amorphous SiO2 slab carrying 4.1 F atoms per nm² of surface, etch step (*O)2SiF2 + ClF3(g) → (*O)SiF3 + *OClF2 (ClF3 breaking the Si-O back bond; once the site has reacted with 1 HF), site: Si, initial bonds: F 1.56 Å, F 1.57 Å, O 1.60 Å, O 1.60 Å, bond broken: 1.60 Å, cell area: 1.45 nm² by rev-vdW-DF2//r2SCAN+rVV10 (remark: r2SCAN+rVV10 missed its lab check on barriers; a lower path may exist; one patch of a glass that a learned potential made; one site of one small amorphous model; the surface is metastable, as it has a lower form) -> activation energy Ea with respect to the adsorbed reactant state 0.63 eV, relative TS energy (separated reactants = 0) 0.26 eV, activation energy of the reverse reaction 0.59 eV, effective barrier (largest energy rise from an earlier to a later state along the pathway) 0.63 eV